With r2SCAN meta-GGA, we obtain for Ru6HfP4 [P-6m2] a Bader partial charge averaged over Hf sites of 1.89 e, a Bader partial charge averaged over Ru sites of -0.07 e and a Bader partial charge averaged over P sites of -0.37 e.
With r2SCAN meta-GGA, we obtain for AlMg2 [Cmcm] an imaginary part of the interband dielectric function at 3 eV of 4.6 and an imaginary part of the interband dielectric function at 5 eV of 0.88.
With r2SCAN meta-GGA, we obtain for IrRhRuV [Pmmm] a nearest-neighbour Rh–Ir distance of 2.67 angstrom and a nearest-neighbour V–Ru distance of 2.67 angstrom.
With r2SCAN meta-GGA, we obtain for YPd7Sn2 [I4/mmm] a ρλ product along the least favorable axis of 18.5 ×10⁻¹⁶ Ω m².
Calculations on Ir5Mo3 [Amm2] with r2SCAN meta-GGA yield a NN Ir–Ir separation of 2.70 angstrom and a nearest-neighbour Mo–Ir distance of 2.71 angstrom.
Calculations on AlCoGd3S7 [P6_3] with r2SCAN meta-GGA yield a G-modulus of 35.9 GPa, a Young modulus of 91.1 GPa, a Poisson's ratio ν of 0.27, a mass density of 5.20 g/cm3, an inverse volume compressibility of 65.1 GPa and a universal elastic anisotropy index of 0.07.
With r2SCAN meta-GGA, we obtain for Rh5Hf2Sb [Pbam] a Bader partial charge averaged over Hf sites of 1.78 e, a Bader partial charge averaged over Rh sites of -0.78 e and a Bader partial charge averaged over Sb sites of 0.32 e.
Calculations on SrMgAu2Sn [I-4m2] with r2SCAN meta-GGA yield a principal EFG component V_zz at the Sr site of 4.51 ×10²¹ V/m², a Sr-site field-gradient asymmetry parameter of 0.00, a Sr quadrupolar coupling magnitude of 33.3 MHz, a highest nuclear quadrupole resonance frequency of strontium of 5.55 MHz, a principal EFG component V_zz at the Mg site of 0.44 ×10²¹ V/m² and a Mg-site field-gradient asymmetry parameter of 0.00.
With HSE06 hybrid DFT, we obtain for ZrMnLa2S6 [P2_1/c] a calculated min. direct gap of 2.45 eV.
With r2SCAN shifted to the HSE06 gap, we obtain for CuNbO3 [P-1] a refractive index at 589 nm for light polarized at 34° to a of 2.55, an index of refraction at 35° to the b-axis for a wavelength of 589 nm of 2.78 and a refractive index (589 nm, 40° from c) of 3.23.
Calculations on Ga2Ni4Co2C [P4/mmm] with r2SCAN meta-GGA yield a Ga quadrupolar coupling magnitude of 2.24 MHz, a highest nuclear quadrupole resonance frequency of gallium of 1.17 MHz, a principal EFG component V_zz at the C site of 0.72 ×10²¹ V/m² and a C-site field-gradient asymmetry parameter of 0.07.
Calculations on SrBa2I6 [P-62m] with HSE06 hybrid DFT yield a calculated min. direct gap of 3.70 eV, a calculated E_g^SOC of 3.34 eV and a calculated E_g^dir (with SOC) of 3.34 eV.